According to transition-state theory on r2SCAN+rVV10, the reaction O-H* + MoO2Br2 → O-MoO2Br* + HBr at a full inhibitor layer of (dimethylamino)trimethylsilane (bound by SiMe3(NMe2) + H* → SiC3H9* + C2H7N; 2.8 per nm²) on amorphous SiO2 with 4.1 OH per nm² (1.45 nm² cell, gas at 10 Pa) (remark: not checked against measurements; one patch of a glass that a learned potential made; the slab has a lower form; with estimated vibrations) has a log10 of net reaction events per site per second at 250 °C, disregarding competing reactions of -9.1, a log10 of net reaction events per site per second at 400 °C, disregarding competing reactions of -7.4 and a log10 of net reaction events per site per second at 550 °C, disregarding competing reactions of -6.2.